Computed values

| Formula | Functional | Minimum Zr-Zr distance [Å] |
|---|---|---|
| hcp Zr bicrystal boundary of symmetric tilt type, GB plane (10-13), tilt axis [1-210] | r2SCAN | 2.96 |